Calculated properties

According to r2SCAN meta-GGA, MgZnSiGeO6 (R3) has an effective mass of electrons of 0.34 mₑ.
At the PBE+D3(BJ) level, Cs5SeCl3 (P-62m) shows an effective mass of electrons of 0.52 mₑ.
According to DFT (PBEsol), ordered ZnS0.6Te0.4 (C2) (+3% uniaxial strain along [010], other dimensions held) has an effective mass of electrons of 0.12 mₑ.
At the DFT (PBEsol) level, KAuS5 (Ibam) (+2.4% shear strain between [010] and [001]) (remark: doubtful: the differences between the cells may be largely numerical noise or rounding) shows an effective mass of electrons of 0.84 mₑ.
According to DFT (PBE), ordered Ge0.1Si0.9 (R3m) (+2% uniaxial strain along [1-100]) (remark: doubtful: the k-points may have missed a band edge, or a crossing of bands) has an effective mass of electrons of 0.29 mₑ.
According to r2SCAN meta-GGA, ordered ZnSe0.5Te0.5 (P3m1) (-2.4% uniaxial strain along [0001]) has an effective mass of electrons of 0.14 mₑ.
At the DFT-LDA level, TiSiC2 (P3m1) (+2% biaxial strain in the (0001) plane) (remark: doubtful) shows an effective mass of electrons of 0.80 mₑ.
At the DFT (PBE) level, Cd2Zn6S6TeSe (Pm) shows an effective mass of electrons of 0.14 mₑ.